At the r2SCAN+rVV10 level, the Ag_Mg defect in ordered Mg0.5Zn0.5Se [P-4m2, #115] (an ordered alloy) shows an Ag–Se nearest-neighbour bond length for charge 0 of 2.57 Å, a displacement of Ag from the lattice site in charge state 0 of 0.03 Å, an Ag–Se nearest-neighbour bond length for charge -1 of 2.62 Å and a displacement of Ag from the lattice site in charge state -1 of 0.01 Å.

At the PBEsol on HSE06 geometries level, an O vacancy (charge +1; spin moment 1 μB; 4.4 Å into the amorphous Al2O3 from the interface; nearest its centre are Al at 1.9 Å, Al at 2.0 Å and Al at 2.1 Å) in a stack of β-phase Ga2O3(-201) with an amorphous Al2O3 overlayer (remark: atoms' shifts narrowly missed their lab check; one small model of the interface; the glass has partly ordered) shows a defect-induced O 1s BE shift without final-state effects (one atom 2.5 Å from the defect center, higher signed value of the 2 site types there) of 0.90 eV, an initial-state O 1s binding energy shift due to the defect, for a single atom 2.8 Å from the defect centre of 0.65 eV, a defect-induced O 1s core-level binding energy shift (initial-state approximation, mean of 2 atoms at 2.9 Å from the defect centre) of 0.57 eV, an initial-state Al 2p binding energy shift due to the defect, for a single atom 3.0 Å from the defect centre of 0.49 eV, an initial-state Al 2p binding energy shift due to the defect, for a single atom 3.1 Å from the defect centre of 0.40 eV and a defect-induced O 1s core-level binding energy shift (initial-state approximation, mean of 2 atoms at 3.4 Å from the defect centre) of 0.32 eV.

At the r2SCAN on HSE06 geometries level, the Se_C defect in diamond (C) (charge -1, spin 1/2, about Cs symmetry, nucleus: C with 4 C at 1.53 to 1.59 Å, 2.7 Å from the atom with the most spin, mean of 2 alike) (remark: this charge is never the stable one; probably depends on the cell's size; in a test radical the isotropic part was over 25% off the all-electron value) shows an isotropic ¹³C hyperfine coupling constant of 69.9 MHz and an axial component b of the carbon-13 hyperfine tensor (A∥ = a + 2b) of 0.40 MHz.

According to harmonic transition-state theory on optB88-vdW//rev-vdW-DF2, the reaction AlH(CH3)2Cl* → AlH(CH3)2* + Cl* on Al/Cu-terminated η2-CuAl(001) (axes b < c < a) (remark: the same calculation in rev-vdW-DF2 missed its lab check on barriers) has a log10 of the forward rate constant in s⁻¹ at 200 °C of 7.9, a log10 of the forward rate constant in s⁻¹ at 300 °C of 8.5, a log10 of the forward rate constant in s⁻¹ at 400 °C of 8.9 and a log10 of the backward rate constant in site⁻¹ s⁻¹ at 300 °C and unit coverages of 9.5.

According to r2SCAN ΔSCF on r2SCAN+rVV10 geometries, a C atom (in C9H21O3Ti; bonded to 3 H and C; one of 6 alike) of the adsorbed product of the step O-H* + Ti(OiPr)4 → O-Ti(OiPr)3* + iPrOH on hydroxylated (111) surface of bixbyite-type In2O3 with a bridging OH coverage of 3.4 nm⁻² (coverage 0.56 per nm²) (remark: not checked against measurements; the product may have lower forms) has a core-level C 1s binding-energy shift (relative to C bonded to 3 H and C in gaseous Ti(OiPr)4) of -0.76 eV, an initial-state part of the C 1s shift (relative to C bonded to 3 H and C in gaseous Ti(OiPr)4) of 0.07 eV and a final-state (screening) part of the C 1s shift (relative to C bonded to 3 H and C in gaseous Ti(OiPr)4) of -0.83 eV.

At the r2SCAN+rVV10//rev-vdW-DF2 level, the conversion of adsorbed 1,3-cyclohexadiene into cyclo[CH2CHCHCHCHCH]* and H* on Mo(110) precovered with 1.8 CH2CHCHCH2/nm² (1.12 nm² cell, chd: 1,3-cyclohexadiene) (remark: the same calculation in rev-vdW-DF2 missed its lab check on clean surfaces' barriers; the layer has a lower arrangement that the search missed; any barrier to entering the layer is left out) shows a saddle-point energy with respect to the gaseous reactant of -2.50 eV.

According to LAK on r2SCAN geometries, a Ga atom (bonded to 5 O; 3.47 Å from the defect) at an O vacancy holding one H (charge -1; as H on metal; the missing O was bonded to 1 In, 1 Ga and 2 Zn; nearest metals Zn at 1.3 Å, Ga at 1.9 Å, Zn at 1.9 Å, In at 2.6 Å and Ga at 3.2 Å) in amorphous InGaZnO4 (cooled at 3 K/ps) (remark: such values missed their lab check; a learned potential made the glass; it may ionize in a larger cell; metals trap two of the electrons, and in HSE06 such forms are almost never as stable as charge +1) has a C_Q (e²qQ/h) of ⁷¹Ga of 12.1 MHz.

At the harmonic transition-state theory on rev-vdW-DF2 level, the elementary step SiHCl3(ads) → SiHCl2(ads) + Cl(ads) on CO-precovered (5.7 nm⁻²) δ-Ni2Si(100) with Ni termination, indexed in the b < a < c setting (1.05 nm² cell) (remark: this method missed its lab check on clean surfaces' barriers; the saddle has no imaginary mode on a rigid slab; the layer rearranges into a higher form than its reference, and a lower one may exist; the barrier may be too low, as DFT didn't follow the whole path) shows a log10 of the unblocked reaction probability per gas-surface encounter at 300 °C (no blocking by the layer) of -3.6.

According to r2SCAN-D4//ωB97X-D3(BJ), the product complex of the gas-phase abstraction Rh(MeCp)(chd) + O → Rh(cyclo[CH2CHCHCHCHCH])(MeCp) + OH (triplet; chd: 1,3-cyclohexadiene) (remark: not checked against measurements) has an enthalpy relative to the separated reactants at 298 K of -289.6 kJ mol⁻¹.

At the RPBE//rev-vdW-DF2 level, CH3CH2I adsorbed on Ru(0001) already carrying 2.9 PF3 adsorbates per square nanometre (1.02 nm² cell) (remark: the same calculation in rev-vdW-DF2 missed its lab check on clean surfaces) shows a ΔE_ads (negative for stable adsorption) of -0.36 eV and an E_ads − E_ads(clean surface), positive if weaker of 0.09 eV.

According to ωB97M-V/SMD//B3LYP-D4, the breaking of the Si–N bond by two molecules of aqueous HF in a Si(NH2)(OH)2-N(SiH3)2 cluster representing silicon nitride (3 further explicit waters, etchant at 1 mol/L, its parts already together, associative path) (remark: this method missed its lab check; probably overstates the barrier, as another protonated group would leave first; ωB97M-V's Si-N barriers are far below those from measured etch rates) has a Gibbs free energy barrier at 25 °C (largest rise from the reactants or any preceding minimum) of 39.1 kJ mol⁻¹ and a decadic logarithm of the Eyring–Polanyi rate per bond in s⁻¹ at 25 °C with the pre-formed etchant complex at 1 mol dm⁻³ of 5.9.

At the TASK level, an As vacancy with added F near the interface of Al2O3 on Ga-terminated GaAs(001) (1.7 Å into the GaAs from interface 1, the upper cation-terminated (001) face of GaAs against Al2O3) (remark: one site in one model; a metastable level in HSE06; the same calculation in HSE06 missed its lab check) shows a +2/+1 trap level above the GaAs valence band edge of 0.45 eV.